DFT results

compound, space group, functional, assured density-of-states mass of the electrons in HSE06 [mₑ], "least vertical distance from the electrons' band to the next, near its edge, in HSE06, up to 5 eV [eV]"
ZnBeSi2N4, "Pmc21, orthorhombic", HSE06, 0.47, 1.34